DFT results

We ran r2SCAN meta-GGA on monoclinic Ti(SeO3)2 (P21/c, monoclinic) and found that its vibrational frequency with the highest IR intensity is 626 1/cm, its integrated intensity of the strongest infrared absorption band is 2293 km/mol, its total infrared intensity is 13930 km/mol and its highest polar LO phonon frequency is 913 1/cm. When monoclinic SrCa2SnTe4 (P2/m, monoclinic) is calculated with r2SCAN+rVV10 and r2SCAN, the Fröhlich electron-phonon coupling parameter for holes is 3.15, the E_b (hole polaron) is 58 meV and the average ħω_LO is 18 meV. We ran r2SCAN meta-GGA on monoclinic Sr2Bi2O2S3 (C2/m, monoclinic) and found that its root-mean-square displacement of Sr along one axis at 0 K is 0.043 Å, its root-mean-square displacement of Bi along one axis at 0 K is 0.035 Å, its root-mean-square displacement of O along one axis at 0 K is 0.059 Å and its root-mean-square displacement of S along one axis at 0 K is 0.060 Å. When tetragonal Sr2AlO3F (P4/nmm, tetragonal) is calculated with r2SCAN meta-GGA, the high-frequency dielectric constant is 3.09, the lattice contribution to the permittivity ε_latt is 8.51, the refractive index n is 1.76, the refractive index anisotropy (Δn) is 0.013, the sub-gap reflectivity R is 0.075 and the electronic polarizability is 8.98 Å³ per formula unit. When rhombohedral Fe3Co3Si2 (R3m, rhombohedral) is calculated with r2SCAN meta-GGA (remark: without LO-TO splitting), the maximum zone-center phonon frequency (no LO-TO splitting) is 346 1/cm. We ran r2SCAN meta-GGA on hexagonal Ca2ZnP2 (P63/mmc, hexagonal) (remark: has imaginary modes) and found that its most negative phonon frequency is -18 1/cm, its maximum phonon frequency is 357 1/cm and its frequency of the highest longitudinal optical (LO) mode at the Γ point is 357 1/cm. When CuGe2P3 (Cc) is calculated with HSE06 + SOC, the S (undoped, 300 K) is -68 uV/K, the S (undoped, 600 K) is -62 uV/K and the S (undoped, 900 K) is -53 uV/K. We ran r2SCAN meta-GGA on cubic yttrium(III) carbonate (Y2(CO3)3) (I213, cubic) and found that its high-frequency dielectric constant is 2.65, its lattice contribution to the permittivity ε_latt is 4.70, its refractive index n is 1.63, its refractive index anisotropy (Δn) is 0.000, its sub-gap reflectivity R is 0.057 and its electronic polarizability is 16.1 Å³ per formula unit. When GeSiSe3 (P-31m) (at 600 K) is calculated with r2SCAN+rVV10, the cutoff frequency for 50% of the phonon heat transport is 32 1/cm and the cutoff frequency for 90% of the phonon heat transport is 79 1/cm. When orthorhombic YAuGeS3 (Pnma, orthorhombic) is calculated with r2SCAN meta-GGA, the ΔE_hull is 113 meV/atom, the cohesive energy (E_coh) is 4.42 eV atom⁻¹, the mass density is 5.59 g/cm^3 and the ΔE_f with SOC is -1.036 eV atom⁻¹. When rhombohedral germanium phosphide (GeP) (R3m, rhombohedral) (at 300 K) is calculated with r2SCAN+rVV10, the κ_ph ∥ a is 70 W/m-K, the κ_lat (b axis) is 70 W/m-K and the κ_ph ∥ c is 3.6 W/m-K. We ran r2SCAN meta-GGA on orthorhombic Pt2AlCrO8 (Immm, orthorhombic) (at 300 K) (remark: metallic, and in good metals electrons carry most of the heat; the lattice part leaves out scattering by electrons, so may be too high) and found that its phonon thermal conductivity (κ_ph) is 48 W/m-K, its κ_L (isotopically pure) is 48 W/m-K, its κ_L at 100 nm grain size is 22 W/m-K, its phonon thermal diffusivity D_ph is 17 mm²/s, its C_V is 2.87 MJ/(m³ K) and its heat-capacity-weighted phonon–phonon linewidth in per cent of frequency is 0.65. We ran r2SCAN meta-GGA on tetragonal Sc4AgGa3 (P4/mmm, tetragonal) and found that its (1/ρ)(dρ/dT) at room temperature is 0.35 % per K, its electrical resistivity at 77 K is 9.2 μΩ cm, its resistivity of a 8 nm nanowire along the most favorable of the three axes at room temperature is 68 μΩ cm, its electronic mean free path λ at room temperature weighted by contribution to the current is 4.6 nm, its τ_Drude (300 K) is 12 fs and its electronic thermal conductivity κ_e at room temperature estimated using the Wiedemann-Franz law is 15 W/m-K. When delafossite copper indium oxide (R-3m, rhombohedral) is calculated with r2SCAN meta-GGA, the root-mean-square displacement of Cu along one axis at 298 K is 0.113 Å, the root-mean-square displacement of In along one axis at 298 K is 0.075 Å and the root-mean-square displacement of O along one axis at 298 K is 0.081 Å. When negative charge carriers (e⁻) in cubic disodium sulfide is calculated with HSE06 + SOC, the Seebeck coefficient (1e+18 cm⁻³ doping, 600 K) is -432 uV/K, the Seebeck coefficient (1e+19 cm⁻³ doping, 600 K) is -239 uV/K and the Seebeck coefficient (1e+20 cm⁻³ doping, 600 K) is -85 uV/K. When holes in C16H16I2O14Zn2 (C2) is calculated with HSE06 + SOC (remark: The holes are so heavy that they may hop rather than move in bands, which the calculation assumes), the (PF/τ)_max (300 K) is 4.1 ×10¹⁰ W/(m K² s), the (PF/τ)_max (600 K) is 3.8 ×10¹⁰ W/(m K² s) and the (PF/τ)_max (900 K) is 3.3 ×10¹⁰ W/(m K² s). We ran r2SCAN meta-GGA on hexagonal BaSnGe3O9 (P-6c2, hexagonal) and found that its electron–LO-phonon coupling constant α_e is 2.53, its polaron binding energy E_pol (electron) is 120 meV, its electron effective mass including polaronic renormalisation is 0.65 m₀ and its average ħω_LO is 46 meV. When p-type carriers in triclinic MgGaAlTeSe3 (P1, triclinic) is calculated with r2SCAN + SOC, the (PF/τ)_max (300 K) is 17 ×10¹⁰ W/(m K² s), the (PF/τ)_max (600 K) is 32 ×10¹⁰ W/(m K² s) and the (PF/τ)_max (900 K) is 36 ×10¹⁰ W/(m K² s). When electrons in TlAgI2 (I4/mcm) is calculated with HSE06 + SOC, the (PF/τ)_max (300 K) is 3.0 ×10¹⁰ W/(m K² s), the (PF/τ)_max (600 K) is 8.7 ×10¹⁰ W/(m K² s) and the (PF/τ)_max (900 K) is 16 ×10¹⁰ W/(m K² s). We ran r2SCAN meta-GGA on monoclinic La2GaAlO6 (C2/m, monoclinic) and found that its vibrational frequency with the highest IR intensity is 298 1/cm, its integrated intensity of the strongest infrared absorption band is 1370 km/mol, its total infrared intensity is 9108 km/mol and its highest polar LO phonon frequency is 705 1/cm. We ran r2SCAN meta-GGA on Y6ZrO12 (R-3) and found that its average Y vibrational frequency ω_av is 187 1/cm, its average Zr vibrational frequency ω_av is 221 1/cm and its average O vibrational frequency ω_av is 388 1/cm. When ZnCrO4 (Cmcm) is calculated with r2SCAN meta-GGA, the root-mean-square displacement of Zn along one axis at 0 K is 0.044 Å, the root-mean-square displacement of Cr along one axis at 0 K is 0.038 Å and the root-mean-square displacement of O along one axis at 0 K is 0.060 Å. We ran r2SCAN meta-GGA on chalcopyrite BeSnAs2 (I-42d) and found that its average linear thermal expansion coefficient at 1000 K is 7.9 ppm/°C and its average linear thermal expansion coefficient at 1300 K is 8.0 ppm/°C. We ran r2SCAN meta-GGA on monoclinic MgAlO(PO4) (P21/c, monoclinic) (at 300 K) and found that its median MFP of heat-carrying phonons is 72 nm, its median velocity of the phonons responsible for heat conduction is 3.8 km/s and its τ_median of heat-conducting phonons is 16 ps. When electrons in GaAl2As3 (Cc) is calculated with HSE06 + SOC, the Seebeck coefficient (1e+18 cm⁻³ doping, 600 K) is -569 uV/K, the Seebeck coefficient (1e+19 cm⁻³ doping, 600 K) is -372 uV/K, the Seebeck coefficient (1e+20 cm⁻³ doping, 600 K) is -188 uV/K and the Seebeck coefficient (1e+21 cm⁻³ doping, 600 K) is -80 uV/K. When tetragonal MgAl2GeN4 (I-42m, tetragonal) is calculated with r2SCAN meta-GGA, the average Mg vibrational frequency ω_av is 359 1/cm, the average Al vibrational frequency ω_av is 428 1/cm, the average Ge vibrational frequency ω_av is 283 1/cm and the average N vibrational frequency ω_av is 604 1/cm. We ran r2SCAN + SOC on negative charge carriers (e⁻) in orthorhombic scandium oxychloride (ScOCl) (Pmmn, orthorhombic) and found that its (PF/τ)_max (300 K) is 15 ×10¹⁰ W/(m K² s), its (PF/τ)_max (600 K) is 36 ×10¹⁰ W/(m K² s) and its (PF/τ)_max (900 K) is 47 ×10¹⁰ W/(m K² s). When rhombohedral KTe3O6F (R-3, rhombohedral) (at 300 K) is calculated with r2SCAN meta-GGA, the intragranular κ_lat along the a axis (grain size 100 nm) is 1.3 W/m-K, the lattice thermal conductivity κ_L of an individual 100 nm crystallite along the b axis is 1.3 W/m-K and the grain-interior phonon thermal conductivity parallel to c at 100 nm grain size is 0.45 W/m-K. We ran r2SCAN meta-GGA on 2H delafossite YCuO2 (at 300 K) and found that its median MFP of heat-carrying phonons is 200 nm, its median velocity of the phonons responsible for heat conduction is 3.4 km/s and its τ_median of heat-conducting phonons is 48 ps. We ran r2SCAN + SOC on negative charge carriers (e⁻) in tetragonal calcium acetylide (CaC2) (I4/mmm, tetragonal) and found that its Seebeck coefficient (1e+18 cm⁻³ doping, 900 K) is -616 uV/K, its Seebeck coefficient (1e+19 cm⁻³ doping, 900 K) is -419 uV/K, its Seebeck coefficient (1e+20 cm⁻³ doping, 900 K) is -227 uV/K and its Seebeck coefficient (1e+21 cm⁻³ doping, 900 K) is -77 uV/K. We ran r2SCAN meta-GGA on orthorhombic BaAg6O4 (Pnna, orthorhombic) (at 300 K) and found that its size of cubic forces relative to harmonic forces in per cent for classical thermal motion is 26, its percent of heat-carrying phonon scattering due to four-phonon processes is 23 and its Wigner coherence term as a percentage of total κ_L is 57. When triclinic CuCd2(PO4)2 (P-1, triclinic) (at 600 K) is calculated with r2SCAN meta-GGA, the κ_ph ∥ a is 2.1 W/m-K, the κ_lat (b axis) is 2.0 W/m-K and the κ_ph ∥ c is 1.9 W/m-K.